{"formula": "P-3m1 SrMg2Bi2(0001) on Fm-3m CaS(100)", "xc": "r²SCAN+rVV10 with HSE06 band edges", "valence band offset (SrMg2Bi2 relative to CaS) [eV]": 2.92, "conduction band offset (SrMg2Bi2 relative to CaS) [eV]": 0.0920}
{"formula": "film of α-W(100) on cubic SrTl(100), lattice match 2", "xc": "r²SCAN+rVV10", "work of separation (WoS) [J m-2]": 2.78, "smallest cross-interface atomic separation [angstrom]": 2.81, "work function difference (W minus SrTl) [eV]": 0.520}
{"formula": "film of rhombohedral Ge4As2Te7(0001) on orthorhombic FeSe2(001), lattice match 2", "xc": "r²SCAN+rVV10", "work of separation (WoS) [J m-2]": 0.633, "smallest cross-interface atomic separation [angstrom]": 2.55, "interfacial dipole shift [eV]": -0.456}
{"formula": "manganese germanide Mn5Ge3", "sg": "P6_3/mcm", "case": "(0001) slab", "xc": "DFT-r2SCAN", "work function [eV]": 3.99}
{"formula": "I4/mmm Pt2Si(100) on P-3m1 BaMg2P2(0001)", "xc": "r²SCAN+rVV10", "smallest cross-interface atomic separation [angstrom]": 2.50, "interfacial dipole shift [eV]": 2.36}
{"formula": "rhombohedral RbNdS2(0001)/cubic Ge(110)", "xc": "r²SCAN+rVV10 with HSE06 band edges", "remark": "4f levels left out", "valence band offset (RbNdS2 relative to Ge) [eV]": -0.437, "conduction band offset (RbNdS2 relative to Ge) [eV]": 1.97}
{"formula": "O8 Si1 Zr3", "sg": "I-42m", "xc": "DFT-r2SCAN", "formation energy per atom [eV per atom]": -3.54}
{"formula": "film of rhombohedral RbHoO2(0001) on tetragonal SnO2(101)", "xc": "r²SCAN+rVV10", "work of separation (WoS) [J m-2]": 0.632, "smallest cross-interface atomic separation [angstrom]": 2.97, "interfacial dipole shift [eV]": -4.18}
{"formula": "film of cubic TbNiSb(110) on hexagonal MoTe2(0001)", "xc": "r²SCAN+rVV10", "work of separation (WoS) [J m-2]": 0.778, "smallest cross-interface atomic separation [angstrom]": 2.51, "interfacial dipole shift [eV]": -0.560}
{"formula": "film of tetragonal Y2BiO2(001) on rhombohedral CaCO3(10-14)", "xc": "r²SCAN+rVV10", "smallest cross-interface atomic separation [angstrom]": 2.36, "interfacial dipole shift [eV]": 2.10}
{"formula": "lithium hexafluorohafnate", "sg": "P-31m", "xc": "DFT-HSE06", "calculated Eg (direct) [eV]": 10.02, "calculated band gap with SOC [eV]": 9.84}
{"formula": "film of orthorhombic Ir3Si4(100) on orthorhombic SrHfO3(010)", "xc": "r²SCAN+rVV10", "smallest cross-interface atomic separation [angstrom]": 1.71, "interfacial dipole shift [eV]": 2.17}
{"formula": "Cr(110)/HfO2(111) (baddeleyite type) stack", "xc": "r²SCAN+rVV10", "remark": "this method failed a lab check: a work of adhesion's change between two substrates", "interfacial cleavage energy [J m-2]": 1.84, "adhesion work (no more than twice the surface energy of the metal) [J m-2]": 1.84, "contact angle [degrees]": 114}
{"formula": "Pd on top of InAs(110)", "xc": "DFT-r2SCAN", "interfacial energy per unit area (γ_int) [J m-2]": -1.30}
{"formula": "junction between GaSb and Al0.25Ga0.75As0.25Sb0.75 on a (001) AlAs0.25Sb0.75 substrate", "xc": "HSE06+SOC", "conduction band offset (Al0.25Ga0.75As0.25Sb0.75 relative to GaSb) [eV]": -0.0538, "valence band offset (GaSb relative to Al0.25Ga0.75As0.25Sb0.75) [eV]": 0.260, "calculated band gap Eg of GaSb [eV]": 0.650, "calculated band gap Eg of Al0.25Ga0.75As0.25Sb0.75 [eV]": 0.856}
{"formula": "fcc Au(111)/orthorhombic CaCl2(100) Schottky contact", "xc": "r²SCAN+rVV10 with HSE06 band edges", "remark": "this method failed a lab check: a barrier's change between two metals on one substrate", "n-type barrier height [eV]": 3.73, "p-type barrier height [eV]": 3.31}